Task: estimate the DFT-HSE06 result for PdMgO$_{3}$ [C2/m].
Answer: calculated direct band gap 3.23 eV

Q: What does r2SCAN+U give for CuCs$_{3}$O$_{3}$ [Pbca]?
A: The calculated direct band gap is 1.10 eV and the calculated electronic band gap E$_{g}$ with SOC included is 1.10 eV.

Q: What does DFT-HSE06 give for Tl2BiInS4 [R-3m]?
A: The calculated direct band gap is 1.18 eV.

Q: What does DFT-HSE06 give for Cs$_{2}$NbO$_{2}$F$_{5}$ [Fmm2]?
A: The calculated direct band gap is 4.59 eV.

Q: What does DFT-HSE06 give for InCdPS [P3m1]?
A: The calculated direct band gap is 1.37 eV, the calculated electronic band gap E$_{g}$ with SOC included is 1.19 eV, the crystal density is 5.09 g cm⁻³ and the E$_{hull}$ (compound itself excluded from the hull) is 165 meV per atom.

Task: estimate the DFT-HSE06 result for indium(III) sulfide [R-3m].
Answer: calculated direct band gap 1.93 eV
Measurements on In2S3 (β, I41/amd) find a smallest direct gap of 2.03 eV (300 K, optical).

Q: What does DFT-r2SCAN give for VSrNaSiO$_{6}$ [F-43m]?
A: The calculated direct band gap is 1.15 eV.

Task: estimate the r2SCAN+U+rVV10 result for CuLa$_{3}$O$_{6}$ [P2/m].
Answer: calculated direct band gap 1.41 eV

Q: What does DFT-HSE06 give for CaLu2Mg2Ti3O12 [I41/acd]?
A: The calculated direct band gap is 5.13 eV.

Q: What does DFT-HSE06 give for Sc$_{2}$(CH$_{2}$O$_{2}$N)(OCN)(OH)$_{3}$F [P1]?
A: The calculated direct band gap is 6.30 eV, the crystal density is 2.15 g cm⁻³ and the E$_{hull}$ (compound itself excluded from the hull) is 63 meV per atom.

Q: What does DFT-HSE06 give for AcNbO4 [I41/a]?
A: The calculated direct band gap is 6.07 eV.

Task: estimate the DFT-HSE06 result for KScBr4 [P21/c].
Answer: calculated direct band gap 4.50 eV, calculated electronic band gap E$_{g}$ with SOC included 4.47 eV, crystal density 3.16 g cm⁻³ and E$_{hull}$ (compound itself excluded from the hull) 29 meV per atom